vdW-DF predicts that GaIn3Sb2PAs [Pm, monoclinic] (remark: doubtful: it includes the strain energy of another functional's geometry) has a formation energy referenced to the Pm phases of GaIn3P3As and GaIn3Sb3As of 25.56 meV/atom.